Calculated properties

crystal & space group & case & theory & remark & result \\
\hline
hydroxylated α-Al2O3(0001), with 15.3 bridging OH per nm² & - & reaction O-H* + SiMe3(NEt2) → O-SiMe3* + HNEt2 (first ligand exchange), 1.37 nm² cell & ωB97M-V//r²SCAN+rVV10 & r2SCAN+rVV10 missed its lab check on barriers & activation barrier (from the adsorbed state) 2.19 eV; transition-state energy (relative to the separated reactants) 1.31 eV; reverse barrier (from the adsorbed products) 2.41 eV; overall barrier (largest rise from any state to a later one, desorption included) 2.19 eV \\
amorphous InGaZnO4 (cooled at 270 K/ps) & - & Ga atom (neighbours O at 1.83, 1.86 and 1.87 Å; H at 1.60 Å; nearest metal In at 3.25 Å; 1.6 Å from the defect) at an O vacancy holding one H (charge -1; as H on metal; the missing O was bonded to 2 In, 1 Ga and 1 Zn; nearest metals Zn at 1.8 Å, In at 1.8 Å, Ga at 1.9 Å, In at 2.7 Å and Ga at 3.3 Å) & LAK on r²SCAN geometries & such values missed their lab check; a learned potential made the glass; it may ionize in a larger cell; metals trap two of the electrons, and in HSE06 such forms are almost never as stable as charge +1; includes a lasting rearrangement of the glass & quadrupole coupling C_Q of ⁷¹Ga 18.3 MHz; field-gradient asymmetry η 0.55 \\
amorphous SiO$_2$ with 4.1×10¹⁴ OH/cm² & - & reaction OH* + iPrOH → OiPr* + H2O (iPrOH = isopropanol), slab cell with a surface area of 1.45 nm² & HSE06-D3(BJ)//r²SCAN+rVV10 & r2SCAN+rVV10 missed its lab check on barriers; one patch of a glass that a learned potential made; the slab has a lower form & activation barrier (from the adsorbed state) 1.63 eV; transition-state energy (relative to the separated reactants) 0.52 eV \\
the gas-phase ion-pair formation e⁻ + TiCl(OH)2 → TiCl(OH)⁺ + OH⁻ + e⁻ & - & - & CCSD(T)//ωB97X-D3(BJ) & not checked against measurements & thermochemical threshold energy at 0 K 10.89 eV \\
Si–Si bond-breaking reaction in H2O solution between the F⁻ anion and an edge SiHF-Si unit of the H-saturated Si10 cage representing a silicon (100) facet & - & extra explicit waters: 3, etchant: 1 M, mechanism: associative & LC-ωPBE-D3(BJ)/SMD//B3LYP-D4 & this method missed its lab check; B3LYP-D4 and ωB97M-V disagree, so the saddle may be misplaced & Gibbs energy barrier at 25 °C (largest rise from the reactants or any minimum reached first) 78.9 kJ/mol; log10 of the Eyring rate per bond in s⁻¹ (25 °C, 1 mol/L of etchant) -1.0 \\
m-HfO$_2$(001) between two TaC(001) contacts & - & mean line of the regular C atoms inside the electrode in a stack & PBEsol on r²SCAN geometries & one small model of the interface & standard deviation over atoms of the initial-state C 1s shift 0.05 eV \\
single Hf_Si defect 2.7 Å beneath the Si-terminated IrSi(011) surface & - & shortest axis b, longest axis c & rev-vdW-DF2 & this method missed its lab check on pure metals; a whole plane shifted sideways, so it may depend on the slab's size & substitution energy (Hf taken from solid Hf, Si returned to solid Si) -0.24 eV \\
a-InGaZnO (In:Ga:Zn = 3:1:1) & - & H on metal at an O vacancy holding one H (charge -1; with two electrons trapped on metals) & HSE06 on r²SCAN geometries & such values missed their lab check, which had only other elements; a learned potential made the glass; most sites may ionize in a larger cell; some sites include a lasting rearrangement of the glass; most sites are probably less stable than at charge +1 & size of the quadrupole coupling C_Q of ²H (mean over 9 sites) 0.063 MHz; size of the quadrupole coupling C_Q of ²H (lowest of 9 sites) 0.044 MHz; size of the quadrupole coupling C_Q of ²H (highest of 9 sites) 0.092 MHz; scatter (1σ) of the size of the quadrupole coupling C_Q of ²H (over 9 sites) 0.017 MHz \\
gas-phase dissociation MoO2EtCl → MoO2Et + Cl & - & - & CCSD(T)//ωB97X-D3(BJ) & not checked against measurements; some of this molecule's thresholds have a large triples correction & bond dissociation energy at 0 K 4.32 eV \\
zinc-blende CdS & - & yttrium atom occupying a cadmium lattice site (YCd), dopant-favourable growth limit, (Δμ_Y, Δμ_Cd) = (-3.62, 0) eV with respect to the elements & r²SCAN with HSE06 band edges & not checked against measurements & formation energy with Fermi level at valence band top (charge +1) -0.92 eV; formation energy with Fermi level in mid gap 0.14 eV \\
gaseous C6F14 & - & name: perfluorohexane & ωB97M-V//ωB97X-D3(BJ) & - & adiabatic ionization energy 11.69 eV \\
bare Rh(111) & - & reaction SiH2Cl* → SiH2* + Cl* (further dissociation; following SiH2Cl2 → SiH2Cl* + Cl*; the grafted Si is bonded to three Rh of the surface), 0.99 nm² cell & RPBE//r²SCAN+rVV10 & not checked against measurements; its electronic state is in doubt; r2SCAN+rVV10's magnetism here may be an artefact & reaction energy -0.28 eV \\
YAG (Al$_5$O$_{12}$Y$_3$) & #230 & interstitial arsenic atom (As$_{i}$), atoms exchanged with reservoirs of the pure elements & r²SCAN with HSE06 band edges & a lower state may be missing; an unsure finite-size correction; not checked against measurements & formation energy with Fermi level in mid gap 6.44 eV; most stable charge with Fermi level in mid gap 3 e \\
[TeCl$_4$(H$_2$O)$_2$] dissolved in water & - & octahedral, S = 0 & ωB97M-V/SMD//B3LYP-D4 with no outer waters & - & intrinsic atomic orbital charge on Te 1.66 e; mean intrinsic atomic orbital charge per Cl ligand -0.47 e; mean intrinsic atomic orbital charge per water ligand 0.11 e; intrinsic atomic orbital charge on the most positive H 0.433 e \\
antipolar Pbca-HfO$_2$ with 1.56% O-site vacancies that are not charge-compensated & - & unstrained Hf$_{32}$O$_{63}$ supercell & DFT (r2SCAN) & not checked against measurements & energy relative to the polar Pca21 phase -16.4 meV per formula unit \\
(10-10)-plane 180° domain wall of wz-ZnS & - & (10-10) inversion domain boundary, IDB* structure, ε$_{xx}$ = ε$_{yy}$ = -4% with z ∥ c & r²SCAN+rVV10 & this method missed its lab check & expansion across the wall 7 pm \\
Al$_2$Ge$_2$Sr & #164 & r²SCAN geometry & DFT (PBEsol) & it has a gap, or nearly one, in some functional, so may be no metal & product ρλ of resistivity and mean free path (constant mean free path, along a) 64.0 ×10⁻¹⁶ Ω m²; product ρλ of resistivity and mean free path (constant mean free path, along c) 168 ×10⁻¹⁶ Ω m²; product ρλ of resistivity and mean free path (constant mean free path, from the conductivity's mean over directions) 80.6 ×10⁻¹⁶ Ω m² \\
clean C54-TiSi$_2$(001) & - & C atom (bonded to 3 H and N; one of 2 alike) of intact adsorbed SiMe3(NMe2), at a coverage of 0.64/nm² & r²SCAN+rVV10 & the thin slab distorts; the surface is metastable, as it has a lower form; a bond of the surface opens & shortest bond length C-H 1.09 Å; longest bond length C-H 1.10 Å; bond length C-N 1.49 Å; height above the adsorbate-free surface's top heavy atom 3.1 Å \\
clean Si(100)-p(2×2) with buckled dimers & - & O atom (bonded to C, and to Si of the surface) of intact adsorbed acetone, at a coverage of 0.85/nm² & r²SCAN ΔSCF on r²SCAN+rVV10 geometries & - & core-level O 1s binding energy (from the vacuum level of the adsorbate-free surface, calibrated to one measured line) 535.93 eV \\
ring-opening step cyclo[CCCH$_2$CH$_2$CH(O)CH]* -> CCH$_2$CH$_2$CH(O)CHC* on the W(110) surface & - & - & RPBE//rev-vdW-DF2 & - & activation barrier from the adsorbed reactant 0.89 eV \\
Sn(NMe2)4 adsorbed on bare Pt(111) & - & adsorbed without dissociation, 0.94/nm² & r²SCAN+rVV10 & this method missed its lab check; partly dissociated, with a bond stretched by over 18% & adsorption energy (negative if bound) -4.56 eV \\
Ir(CH$_2$CHCH)(CO)$_3$ adsorbed on the Al/Ir termination of IrAl(110) & - & - & rev-vdW-DF2 & - & shortest bond from adsorbate Ir to surface Al 2.47 Å; shortest bond from adsorbate Ir to surface Ir 2.79 Å; shortest bond from adsorbate C to surface Ir 2.05 Å; shortest bond from adsorbate C to surface Al 2.31 Å; longest Ir-C bond length within the adsorbate 2.29 Å; longest C-C bond length within the adsorbate 1.49 Å \\
clean (111) facet of Cu & - & reaction [C4H9S]* + Hf(NEtMe)4 → NEtMe* + [C4H9S]Hf(NEtMe)3* (Hf(NEtMe)4 = tetrakis(ethylmethylamido)hafnium) at a full inhibitor layer of butanethiol (bound by BuSH → C4H9S* + ½ H2; 6.1 per nm²), slab cell with a surface area of 1.48 nm² & optB88-vdW//r²SCAN+rVV10 & not checked against measurements; a higher saddle may lie on the way; a surface atom is drawn up, over an unknown barrier; an inhibitor lifts off the surface, over an unknown barrier; from a constrained structure, not a true saddle & transition-state energy (relative to the separated reactants) 1.08 eV; activation barrier (from the adsorbed state) 1.92 eV \\
wurtzite Al0.75Sc0.25N with Ti on 12.5% of the cation sites and compensating vacancies on 4.17% of the cation sites & - & stress-free, one quasi-random Al28Sc12Ti6N48 cell & r²SCAN+rVV10 & - & mean Bader charge of Al 2.50 e; mean Bader charge of Ti 2.05 e; mean Bader charge of Sc 1.89 e; mean Bader charge of N -2.19 e \\
gas-phase ligand-exchange reaction TaF5 + AlCl3 → TaClF4 + AlCl2F & - & - & r²SCAN-D4//ωB97X-D3(BJ) & not checked against measurements & reaction enthalpy at 298 K 6.7 kJ/mol \\
zinc-blende Si$_{0.5}$Ge$_{0.5}$ & - & oxygen-oxygen pair (O$_{i}$–O$_{i}$), ordered phase of the alloy, minimum-energy defect configuration at each q & DD-r²SCAN & not checked against measurements & relaxation volume (charge 0) 20.5 Å³; slope of the formation energy with tensile biaxial strain in the (001) plane (charge 0, minimum over orientations) -146 meV/%; slope of the formation energy with tensile biaxial strain in the (001) plane (charge 0, maximum over orientations) -143 meV/%; slope of the formation energy with tensile strain under uniaxial stress along [110] (charge 0, minimum over orientations) -134 meV/%; slope of the formation energy with tensile strain under uniaxial stress along [110] (charge 0, maximum over orientations) -7 meV/% \\
one Ga interstitial in hydrogenated amorphous silicon carbide, a-SiC:H, at 42% H & - & q = 0, average of the lowest-energy sites of the cells & HSE06 on r²SCAN geometries & not checked against measurements; the glass is a bond-switching model & solution energy (against a free Ga atom) -0.69 eV \\
F-for-Te substitution in a freestanding 2H-phase MoTe$_2$ monolayer & - & - & dielectric-dependent range-separated hybrid r²SCAN & - & highest stable charge 1 e; lowest stable charge -1 e \\
CH$_2$(ads) → CH(ads) + H(ads) on the Ru(10-15) surface & - & - & RPBE//rev-vdW-DF2 & not checked against measurements & reaction energy (each species adsorbed separately) -0.50 eV \\
isolated neutral Cl–W atom pair & - & lowest state found, a positive value means W is the positive end of the dipole & scalar-relativistic r²SCAN & - & dipole moment (0.3 Å apart) -2.75 D; dipole moment (0.35 Å apart) -3.67 D; dipole moment (0.4 Å apart) -3.69 D; dipole moment (0.45 Å apart) -3.24 D; dipole moment (0.5 Å apart) -3.09 D; dipole moment (0.6 Å apart) -0.94 D \\
one germanium atom incorporated on the tantalum sublattice of TaSi$_2$ at 3.3 Å below the silicon-terminated (10-12) face & - & - & RPBE on rescaled rev-vdW-DF2 geometries & the same calculation in rev-vdW-DF2 missed its lab check on pure metals; metastable, as a structure with a displaced host atom lies lower & substitution energy (Ge taken from solid Ge, Ta returned to solid Ta) 3.96 eV; segregation energy (from the like site 4.2 Å deep, negative if this site is favored) -0.34 eV \\
(10-14) MgCl$_2$ surface & - & reaction Mg(Me2amd)2* → Mg vacancy + Mg(Me2amd)2(g) (Me2amd = N,N'-dimethylacetamidinate) at a top Mg atom (originally bonded to 5 Cl), A = 1.56 nm² per surface cell & HSE06-D3(BJ)//r²SCAN+rVV10 & not checked against measurements & desorption energy of the etch product 3.14 eV \\